Calculated properties

G0W0 with spin-orbit coupling predicts that rhombohedral potassium iodate (R3m) has a theoretical band gap of 4.43 eV. In the lab, KIO3 (P1) shows an optical gap of 4.02 eV (single crystal, 298 K, optical absorption edge).

DD-r2SCANH with spin-orbit coupling predicts that AlCl4Rb (Pnma) has a theoretical band gap of 9.16 eV.